Calculated properties

* IrPdPt3 (P-1), 193Ir Mössbauer parameters: r2SCAN meta-GGA nuclear quadrupole splitting of Ir 0.33 mm/s, Vzz(Ir) 1.85 ×10²¹ V/m², (Vxx − Vyy)/Vzz at the Ir site 0.98
* KY2AuTe4 (Cmcm), 197Au Mössbauer parameters: r2SCAN+rVV10 nuclear quadrupole splitting of Au 1.11 mm/s, Vzz(Au) 9.12 ×10²¹ V/m², (Vxx − Vyy)/Vzz at the Au site 0.97
* YAuGeTe3 (P21/m), 197Au Mössbauer parameters: r2SCAN+rVV10 nuclear quadrupole splitting of Au 3.22 mm/s, Vzz(Au) 29.1 ×10²¹ V/m², (Vxx − Vyy)/Vzz at the Au site 0.51
* Rb2IrF6 (P-3m1), 193Ir Mössbauer parameters: r2SCAN meta-GGA nuclear quadrupole splitting of Ir 6.79 mm/s, Vzz(Ir) 44.0 ×10²¹ V/m², (Vxx − Vyy)/Vzz at the Ir site 0.00
* Y4Ni3Ir (Pmm2), 193Ir Mössbauer parameters: r2SCAN meta-GGA nuclear quadrupole splitting of Ir 2.49 mm/s, Vzz(Ir) 16.1 ×10²¹ V/m², (Vxx − Vyy)/Vzz at the Ir site 0.13
* CuAuAl2Te4 (I-4), 197Au Mössbauer parameters: r2SCAN+rVV10 nuclear quadrupole splitting of Au 0.11 mm/s, Vzz(Au) 1.02 ×10²¹ V/m², (Vxx − Vyy)/Vzz at the Au site 0.00
* Ca3Pt7Au2 (R-3m), 197Au Mössbauer parameters: r2SCAN meta-GGA nuclear quadrupole splitting of Au -2.86 mm/s, Vzz(Au) -27.0 ×10²¹ V/m², (Vxx − Vyy)/Vzz at the Au site 0.00
* Ti3Rh2Au3 (P-62m), 197Au Mössbauer parameters: r2SCAN meta-GGA nuclear quadrupole splitting of Au 2.14 mm/s, Vzz(Au) 19.6 ×10²¹ V/m², (Vxx − Vyy)/Vzz at the Au site 0.41
* La2Ir2Si2C (C2/m), 193Ir Mössbauer parameters: r2SCAN meta-GGA nuclear quadrupole splitting of Ir -1.03 mm/s, Vzz(Ir) -6.23 ×10²¹ V/m², (Vxx − Vyy)/Vzz at the Ir site 0.68
* PrAu3Al7 (R-3c), 197Au Mössbauer parameters: r2SCAN meta-GGA nuclear quadrupole splitting of Au -0.76 mm/s, Vzz(Au) -6.50 ×10²¹ V/m², (Vxx − Vyy)/Vzz at the Au site 0.78
* MnAuBr6 (C2/m), 197Au Mössbauer parameters: r2SCAN+rVV10 nuclear quadrupole splitting of Au 0.49 mm/s, Vzz(Au) 4.64 ×10²¹ V/m², (Vxx − Vyy)/Vzz at the Au site 0.13
* Ir2HfAl (P4/mmm), 193Ir Mössbauer parameters: r2SCAN meta-GGA nuclear quadrupole splitting of Ir 2.34 mm/s, Vzz(Ir) 14.2 ×10²¹ V/m², (Vxx − Vyy)/Vzz at the Ir site 0.65
* Y2Ir3Si (P63/mmc), 193Ir Mössbauer parameters: r2SCAN meta-GGA nuclear quadrupole splitting of Ir -4.07 mm/s, Vzz(Ir) -23.5 ×10²¹ V/m², (Vxx − Vyy)/Vzz at the Ir site 0.88
* La2Ir2Cu (C2/c), 193Ir Mössbauer parameters: r2SCAN meta-GGA nuclear quadrupole splitting of Ir -6.52 mm/s, Vzz(Ir) -38.2 ×10²¹ V/m², (Vxx − Vyy)/Vzz at the Ir site 0.82
* SrY2AgAu2In3 (Amm2), 197Au Mössbauer spectrum: r2SCAN meta-GGA nuclear quadrupole splitting of Au 2.77 mm/s, Vzz(Au) 26.1 ×10²¹ V/m², (Vxx − Vyy)/Vzz at the Au site 0.07
* K2AuAsS4 (P21/m), 197Au Mössbauer parameters: r2SCAN+rVV10 nuclear quadrupole splitting of Au -5.98 mm/s, Vzz(Au) -54.5 ×10²¹ V/m², (Vxx − Vyy)/Vzz at the Au site 0.46